Simulation summary

At the DFT (PBEsol) level, the Ti-Ag-Hg compound Ti₄Ag₃Hg (I4/mmm) shows a volume of 16.7 Å³/atom.

According to Stillinger-Weber (force field), ordered HgSe₀.₇₅S₀.₂₅ (Amm2) (under an applied pressure of 2 GPa) has a volume of 28.3 Å³/atom.

At the r2SCAN meta-GGA level, the Co-Ag-Cu compound CoAg₂Cu (P4/mmm) shows a volume of 14.4 Å³/atom.

According to DFT (PBEsol), the Ni-Li compound NiLi₃ (P4/mmm) has a volume of 14.2 Å³/atom.